Calculated properties

Within RPBE//rev-vdW-DF2, Mo(NH3)Br bound to the (001) face of β-Mo2N terminated by both molybdenum and nitrogen (remark: the same calculation in rev-vdW-DF2 missed its lab check) is found to have a formation energy (reference phases: Mo(s), HBr(g), NH3(g), H2(g)) of -0.77 eV. Within HISS, interstitial Cl in a non-crystalline In-Ga-Zn mixed oxide (In:Ga:Zn = 3:1:1 by moles of metal) (where at net charge -1 it sits as a chloride ion forming 2.67 Å, 2.85 Å and 2.90 Å Cl–In bonds, electron chemical potential at the CBM, referred to (1/2)Cl2) (remark: a learned potential made the glass; not checked against measurements; one site in one model) is found to have an E_form, charge state -1 of -0.85 eV.